crystal  case  functional  remark  ¹⁷O C_Q [MHz]
amorphous InGaZnO4 (cooled at 270 K/ps)  O atom (bonded to 2 In and 1 Ga; 3.71 Å from the defect) at interstitial H (charge +1; as a hydroxyl; nearest metals Zn at 2.2 Å, Ga at 2.4 Å, Zn at 2.6 Å, Zn at 2.7 Å and In at 2.7 Å)  HSE06 on r2SCAN geometries  such values missed their lab check; a learned potential made the glass  4.89